{"formula": "CaPd7Ge2", "sg": "I4/mmm", "xc": "DFT-r2SCAN", "partial DOS of Ca 3d states at E_F per eV and Ca atom": 0.24, "partial DOS of Pd 4d states at E_F per eV and Pd atom": 0.19, "partial DOS of Ge 4s states at E_F per eV and Ge atom": 0.096, "partial DOS of Ge 4p states at E_F per eV and Ge atom": 0.42}
{"formula": "AgGa2Al9", "sg": "P4/mmm", "xc": "DFT-r2SCAN", "unscreened free-carrier plasma energy ħω_p [eV]": 9.62, "minimum principal-axis bare plasma energy ħω_p,min [eV]": 8.55, "lowest plasmon energy [eV]": 15.07, "−ε_1/ε_2 at 633 nm": 3.0, "solar-weighted absorptance of an optically thick sample [%]": 8, "T_vis of a 10 nm film [%]": 10}
{"formula": "LiAlCl4", "sg": "P21/c", "xc": "DFT-r2SCAN", "average Bader charge of Li [e]": 0.92, "average Bader charge of Al [e]": 2.46, "average Bader charge of Cl [e]": -0.85}
{"formula": "MgRh2Cu", "sg": "P4/mmm", "xc": "DFT-r2SCAN", "real relative permittivity (n² − k²) at 633 nm": -7.7, "ε_2 at 633 nm": 14}
{"formula": "SrPtAl2Ge", "sg": "I4mm", "xc": "DFT-r2SCAN", "N(E_F) [per eV per atom]": 0.29}
{"formula": "RhPt3Bi4", "sg": "P2/m", "xc": "DFT-r2SCAN", "Bi 6p orbital occupancy per atom": 3.0, "Bi 6p-band center vs. E_F (occupied states) [eV]": -3.76}
{"formula": "MgAg5", "sg": "P-62m", "xc": "DFT-r2SCAN", "average Bader charge of Mg [e]": 1.57, "average Bader charge of Ag [e]": -0.31}
{"formula": "Yb(NH2)2", "sg": "I41/amd", "xc": "DFT-r2SCAN", "C_abs/V of a small sphere in water (400–700 nm) [μm²/μm³]": 12, "C_abs/V of a small sphere in water (700–1350 nm) [μm²/μm³]": 6.9}
{"formula": "Sc3Co", "sg": "Cmcm", "xc": "DFT-r2SCAN", "worst-axis ρ_0λ [×10⁻¹⁶ Ω m²]": 47.9, "spin polarization P of the electric current [%]": 57}
{"formula": "InGa2", "sg": "Cmmm", "xc": "DFT-r2SCAN", "bandwidth of hyperbolic dispersion [eV]": 0.00, "average interband dielectric loss factor ε″ over the 800–2500 nm band": 87}
{"formula": "Hf2V2C3", "sg": "C2/m", "xc": "DFT-r2SCAN", "reflectance at 450 nm [%]": 40, "reflectance at 550 nm [%]": 46, "reflectance at 633 nm [%]": 53, "reflectance at 650 nm [%]": 53}
{"formula": "Y3Pd12In", "sg": "P4/mmm", "xc": "DFT-r2SCAN", "real relative permittivity (n² − k²) at 633 nm": 12, "ε_2 at 633 nm": 20}